Simulation summary

When the (101) lanthanum tantalate surface (I4₁/a) (slab thickness = 9.7 Å) is calculated with HSEsol, the electron affinity χ is 0.89 eV.